Computed values

DD-PBE0 on HSE06 geometries predicts that a pair made of a Cl dopant on a C site and a vanadium dopant on a Si site in 4H-carborundum (4H polytype, charge -1, spin 3/2, on the hexagonal site of C and the hexagonal site of Si, about Cs symmetry, nucleus: Si with 4 C at 1.84 to 1.91 Å, 2.78 Å from the atom with the most spin) (remark: the isotropic part lacks core polarization) has an isotropic ²⁹Si hyperfine parameter A_iso of -9.97 MHz and a ²⁹Si anisotropic hyperfine parameter b (with A∥ = a + 2b) of 0.79 MHz.
HSE06 predicts that an Ag–H defect pair (Ag_Si–Hᵢ) in diamond cubic elemental silicon (Fd3̄m) (charge 0, spin 1, about C3v symmetry, nucleus: Si with 4 Si at 2.34 to 2.36 Å, 5.81 Å from the atom with the most spin, mean of 3 alike) (remark: not fully relaxed; the isotropic part lacks core polarization) has an isotropic ²⁹Si hyperfine parameter A_iso of -3.71 MHz and a ²⁹Si anisotropic hyperfine parameter b (with A∥ = a + 2b) of -0.69 MHz.
r2SCAN on HSE06 geometries predicts that a Mg–Sn defect pair (Mg_Si–Sn_Si) in α-quartz silicon(IV) oxide (P3₂21) (charge -1, spin 1/2, about C1 symmetry, nucleus: Si with 4 O at 1.60 to 1.63 Å, 3.37 Å from the atom with the most spin) (remark: HSE06, which gave the structure, may spread the hole too far; the isotropic part lacks core polarization) has an isotropic ²⁹Si hyperfine parameter A_iso of 15.8 MHz and a ²⁹Si anisotropic hyperfine parameter b (with A∥ = a + 2b) of -1.75 MHz.
DD-PBE0 on HSE06 geometries gives a Re dopant on a Si site (Re_Si) in beta-trisilicon tetranitride (P6₃/m) (charge +2, spin 1/2, about Cs symmetry, nucleus: Si with 4 N at 1.70 to 1.80 Å, 3.09 Å from the atom with the most spin, mean of 2 alike) (remark: the isotropic part lacks core polarization) an isotropic ²⁹Si hyperfine parameter A_iso of -24.2 MHz and a ²⁹Si anisotropic hyperfine parameter b (with A∥ = a + 2b) of -1.86 MHz.
PBEsol on HSE06 geometries gives Cr on Si's site in zinc-blende SiGe (F-43m) (an ordered alloy, charge -1, spin 3/2, about C3v symmetry, nucleus: Si with 4 Ge at 2.40 Å, 7.85 Å from the atom with the most spin, mean of 6 alike) (remark: may be spin-contaminated; the isotropic part lacks core polarization) an isotropic ²⁹Si hyperfine parameter A_iso of 0.75 MHz and a ²⁹Si anisotropic hyperfine parameter b (with A∥ = a + 2b) of 0.29 MHz.
PBEsol on HSE06 geometries predicts that an Al–P defect pair (Al_Si–P_Si) in sinoite (disilicon dinitride oxide) (charge -1, spin 1/2, about C1 symmetry, nucleus: Si with 1 O at 1.62 Å and 3 N at 1.71 to 1.73 Å, 2.98 Å from the atom with the most spin) (remark: this charge is never the stable one; the isotropic part lacks core polarization) has an isotropic ²⁹Si hyperfine parameter A_iso of -20.0 MHz and a ²⁹Si anisotropic hyperfine parameter b (with A∥ = a + 2b) of -1.40 MHz.
PBEsol on HSE06 geometries gives an Al–N defect pair (Al_Si–N_O) in hafnon (hafnium(IV) silicate) (charge +3, spin 1/2, about C1 symmetry, nucleus: Si with 4 O at 1.62 to 1.64 Å, 3.02 Å from the atom with the most spin) (remark: the isotropic part lacks core polarization) an isotropic ²⁹Si hyperfine parameter A_iso of -0.05 MHz and a ²⁹Si anisotropic hyperfine parameter b (with A∥ = a + 2b) of -0.47 MHz.